Calculated properties

With r2SCAN+rVV10, we obtain for Y2SrSe4 in Cmcm (T = 600 K) a frequency below which phonons contribute 50% of κ_L in 100 nm grains of 65 cm-1 and a frequency below which phonons contribute 90% of κ_L in 100 nm grains of 176 cm-1.

Calculations on Bi2FePd3O8 in P-1 with r2SCAN+U yield a phonon free energy F_ph(50 K) of 60 meV/atom, a phonon free energy F_ph(100 K) of 57 meV/atom, a phonon free energy F_ph(200 K) of 46 meV/atom, a phonon free energy F_ph(298 K) of 27 meV/atom, a phonon free energy F_ph(600 K) of -68 meV/atom and a phonon free energy F_ph(1000 K) of -251 meV/atom.

Calculations on CdCuAgGeSe4 in I-4 with r2SCAN+rVV10 yield an avg. on-site spring constant k of Ag of 57 N/m, an avg. on-site spring constant k of Cu of 70 N/m, an avg. on-site spring constant k of Cd of 77 N/m, an avg. on-site spring constant k of Ge of 189 N/m and an avg. on-site spring constant k of Se of 130 N/m.

With r2SCAN+U and HSE06, we obtain for CrSbP2O8 in P21/m an optical permittivity ε_opt of 3.43, an ionic permittivity of 8.13, an index of refraction (n) of 1.85, a birefringence Δn of 0.115, a normal-incidence reflectivity from ε_∞ of 0.089 and an electronic contribution to the polarizability of 16.2 Å³ per formula unit.